Calculated properties

According to LDA, monoclinic NiPS3 [C2/m] ([100] axis strained by +3%, remaining dimensions unchanged) (remark: doubtful: the gap is so narrow that the bands may be inverted) has a directionally averaged hole effective mass (harmonic mean) of 0.710 m0.
Experiment gives unstrained CdSe (P63mc) a hole mass of 0.6 m_e (density-of-states). According to PBEsol, wurtzite CdSe (ε_[1-100] = +1.2%, uniaxial) has a directionally averaged hole effective mass (harmonic mean) of 0.172 m0, an E(ε) − E(0) of 0.540 meV per atom and an axial stress under uniaxial loading (tensile positive) of 0.519 GPa.
At the LDA level, rhombohedral Na4HgP2 [R-3m] ([0001] axis strained by +1.5%, remaining dimensions unchanged) shows a directionally averaged hole effective mass (harmonic mean) of 0.651 m0.
At the SOGGA level, C16H12N8Se2 [P-1] (remark: doubtful) shows a directionally averaged hole effective mass (harmonic mean) of 3.868 m0.
According to PBEsol, RbBaAs [P-62m] (remark: doubtful: the gap is so narrow that the bands may be inverted) has a directionally averaged hole effective mass (harmonic mean) of 0.202 m0.
According to TASK, monoclinic MgSiS3 [C2/c] has a directionally averaged hole effective mass (harmonic mean) of 1.174 m0.
According to r2SCAN, orthorhombic InSc3N4 [Imm2] has a directionally averaged hole effective mass (harmonic mean) of 0.504 m0, an isotropic shear modulus μ (Hill approximation) of 67.68 GPa, an E_VRH of 178.7 GPa, a νH of 0.320 and a vL (polycrystal) of 7.459 km s⁻¹.
According to PBEsol, trigonal ZrTi2Pt3Si3 [P3m1] has a directionally averaged hole effective mass (harmonic mean) of 0.674 m0.
At the vdW-DF-cx level, tetragonal LaOBr [P4/nmm] (at the lattice parameters of YOBr) (remark: doubtful: it relaxed to a cell whose proportions differ from the given one's by over 8%) shows a directionally averaged hole effective mass (harmonic mean) of 0.697 m0.
According to EV93, trigonal SrPb2As2 [P-3m1] has a directionally averaged hole effective mass (harmonic mean) of 0.281 m0.
At the BLYP level, triclinic Cu2ZnSnO4 [P1] (remark: doubtful) shows a directionally averaged hole effective mass (harmonic mean) of 3.031 m0.
According to PBEsol, orthorhombic Ga3AlO6 [Cmc21] (remark: doubtful) has a directionally averaged hole effective mass (harmonic mean) of 1.376 m0.
According to PBEsol, KBa2BiO5 [Immm] (remark: doubtful) has a directionally averaged hole effective mass (harmonic mean) of 1.766 m0.
According to rev-vdW-DF2, monoclinic PSeCl [P21/m] has a directionally averaged hole effective mass (harmonic mean) of 1.004 m0 and a median photon energy of the optical transitions of 3.639 eV.
According to vdW-DF3-opt1, hexagonal LiS [P63/mmc] (biaxially strained by +4.5% in the (0001) plane, cell otherwise fixed) has a directionally averaged hole effective mass (harmonic mean) of 0.896 m0.
At the r2SCAN+rVV10 level, trigonal SnPtS4 [P3m1] (-2% biaxial strain parallel to (0001)) shows a directionally averaged hole effective mass (harmonic mean) of 1.535 m0, an E(ε) − E(0) of 10.97 meV per atom and an avg. in-plane stress (+ = tension) of -4.180 GPa.
At the r2SCAN+rVV10 level, trigonal PbNi2F6 [P-31m] shows a directionally averaged hole effective mass (harmonic mean) of 2.337 m0 and a largest local spin magnetic moment μ_spin of 1.751 Bohr magnetons.
According to TASK, KYS2 [R-3m] (on the lattice of KLaS2) has a directionally averaged hole effective mass (harmonic mean) of 2.464 m0.
At the optB88-vdW level, orthorhombic CsGaTe2 [Ama2] shows a directionally averaged hole effective mass (harmonic mean) of 0.957 m0.
At the PBEsol level, tetragonal La5AgS8 [I-4] (remark: doubtful) shows a directionally averaged hole effective mass (harmonic mean) of 1.136 m0.
Experimentally, Se (trigonal, P3121) has a hole mass of 1.4 m_e (density-of-states). According to rev-vdW-DF2, monoclinic Se [C2/c] has a directionally averaged hole effective mass (harmonic mean) of 0.485 m0.
According to HSE06+D3, C3H20N4Se10 [Fmm2] (on the lattice of C3H20N4S10) (remark: doubtful) has a directionally averaged hole effective mass (harmonic mean) of 2.743 m0.
At the rMS-RPBEl level, orthorhombic GaAl5SbAs5 [Pmm2] (remark: doubtful) shows a directionally averaged hole effective mass (harmonic mean) of 0.264 m0.
At the r2SCAN level, SrCd2F6 [C2/m] (remark: doubtful) shows a directionally averaged hole effective mass (harmonic mean) of 5.097 m0.
According to r2SCAN+D4, cubic Ne [Fm-3m] (remark: doubtful) has a directionally averaged hole effective mass (harmonic mean) of 5.467 m0.
At the r2SCAN level, orthorhombic ScB4N5 [Imm2] (remark: doubtful) shows a directionally averaged hole effective mass (harmonic mean) of 1.039 m0.
At the r2SCAN level, orthorhombic LuTaO4 [Cmc21] (ε_[001] = +3%, uniaxial) shows a directionally averaged hole effective mass (harmonic mean) of 2.028 m0, an E(ε) − E(0) of 7.618 meV per atom and an axial stress under uniaxial loading (tensile positive) of 6.351 GPa.
At the r2SCAN level, monoclinic ScInGaAlAs4 [Pm] (at a pressure of 0.5 GPa) shows a directionally averaged hole effective mass (harmonic mean) of 0.187 m0.
At the HSE06 level, double perovskite LiLa2NbO6 (remark: doubtful) shows a directionally averaged hole effective mass (harmonic mean) of 2.271 m0.
At the r2SCAN level, KGaGeO4 [I-4] (-2% uniaxial strain along [110]) (remark: doubtful) shows a directionally averaged hole effective mass (harmonic mean) of 4.251 m0.
According to LDA, tetragonal RbKCu2C4 [P-4m2] (at a pressure of 2 GPa) (remark: doubtful) has a directionally averaged hole effective mass (harmonic mean) of 1.111 m0.
At the r2SCAN level, monoclinic SrMg4O5 [C2/m] (+1.5% biaxial strain parallel to (001)) shows a directionally averaged hole effective mass (harmonic mean) of 0.961 m0, an E(ε) − E(0) of 3.401 meV per atom and an avg. in-plane stress (+ = tension) of 3.250 GPa.